{"formula": "CoAg2Cu", "sg": "P2/m", "case": "-0.8% biaxial strain in the (010) plane", "xc": "DFT (PBEsol)", "distance from cobalt to the furthest atom in its first coordination sphere [Å]": 2.719}
{"formula": "FeCoPtNi", "sg": "Pmmm", "case": "-1% uniaxial strain along [010]", "xc": "DFT (PBEsol)", "distance from cobalt to the furthest atom in its first coordination sphere [Å]": 2.580, "mean strain normal to the load axis [%]": 0.386}
{"formula": "Mn3CoNi4", "sg": "Cmmm", "case": "-1.6% biaxial strain in the (001) plane", "xc": "DFT (PBE)", "distance from cobalt to the furthest atom in its first coordination sphere [Å]": 2.701, "out-of-plane strain normal to (001) [%]": 1.518}
{"formula": "CoNiF4", "sg": "Cmmm", "xc": "DFT (PBE)", "remark": "doubtful: the run may have ended in a false, metastable or unconverged electronic or spin state", "distance from cobalt to the furthest atom in its first coordination sphere [Å]": 2.056}
{"formula": "Co3NiB2", "sg": "Fmm2", "case": "-0.75% uniaxial strain along [010]", "xc": "DFT (PBE)", "distance from cobalt to the furthest atom in its first coordination sphere [Å]": 2.690, "mean strain normal to the load axis [%]": 0.269}
{"formula": "cobalt monoboride (CoB)", "sg": "Pnma", "case": "-1% uniaxial strain along [100]", "xc": "DFT (PBEsol)", "distance from cobalt to the furthest atom in its first coordination sphere [Å]": 2.117, "mean strain normal to the load axis [%]": 0.312}
{"formula": "Fe6Co5Ni", "sg": "Cmmm", "case": "-0.5% biaxial strain in the (001) plane", "xc": "r2SCAN meta-GGA", "distance from cobalt to the furthest atom in its first coordination sphere [Å]": 2.464, "out-of-plane strain normal to (001) [%]": 0.638}
{"formula": "FeCo7", "sg": "Cmm2", "case": "+1% uniaxial strain along [010]", "xc": "DFT (PBE)", "distance from cobalt to the furthest atom in its first coordination sphere [Å]": 2.542, "mean strain normal to the load axis [%]": -0.214}
{"formula": "FeCoNi2", "sg": "Pmma", "xc": "DFT (PBEsol)", "distance from cobalt to the furthest atom in its first coordination sphere [Å]": 2.469}
{"formula": "RuCo", "sg": "C2/m", "case": "+2.25% uniaxial strain along [010]", "xc": "DFT (PBE)", "distance from cobalt to the furthest atom in its first coordination sphere [Å]": 2.707, "mean strain normal to the load axis [%]": -0.641}
{"formula": "Co3Ni2Si10", "sg": "Immm", "case": "+1.5% biaxial strain in the (001) plane", "xc": "DFT (PBEsol)", "distance from cobalt to the furthest atom in its first coordination sphere [Å]": 2.325, "out-of-plane strain normal to (001) [%]": -1.176}
{"formula": "HfCoIr2Si4", "sg": "Pm", "case": "-3% biaxial strain in the (001) plane", "xc": "DFT (PBEsol)", "distance from cobalt to the furthest atom in its first coordination sphere [Å]": 2.362, "out-of-plane strain normal to (001) [%]": 3.348}
{"formula": "RuCo3Si8", "sg": "Cmmm", "case": "at 5 GPa", "xc": "DFT (PBE)", "distance from cobalt to the furthest atom in its first coordination sphere [Å]": 2.339, "ΔV/V_0 [%]": -2.621}
{"formula": "KCoO2", "sg": "Cmme", "case": "-1% biaxial strain in the (110) plane", "xc": "DFT (PBEsol)", "distance from cobalt to the furthest atom in its first coordination sphere [Å]": 1.735, "out-of-plane strain normal to (110) [%]": 0.483}
{"formula": "Fe5Co2Pd2Ni", "sg": "Amm2", "case": "+2% uniaxial strain along [100]", "xc": "DFT (PBEsol)", "distance from cobalt to the furthest atom in its first coordination sphere [Å]": 2.839, "mean strain normal to the load axis [%]": -0.721}
{"formula": "TiFe3Co2", "sg": "Cmmm", "xc": "DFT (PBE)", "remark": "doubtful", "distance from cobalt to the furthest atom in its first coordination sphere [Å]": 2.951}